When orthorhombic Co3NiCu2 (Amm2) is calculated with DFT-LDA, the magnetic moment is 0.9 μB/atom.
We ran optPBE-vdW on monoclinic C18H19Br2FeN6O3S2 (Cc) and found that its magnetic moment is 0.0 μB/atom.
We ran DFT (PBEsol) on hexagonal Mo3InO9 (P6mm) (+2.4% uniaxial strain along [0001]) and found that its magnetic moment is 0.1 μB/atom.
When tetragonal UOsGa5 (P4/mmm) (+1% biaxial strain in the (100) plane) is calculated with DFT (PBEsol), the magnetic moment is 0.0 μB/atom.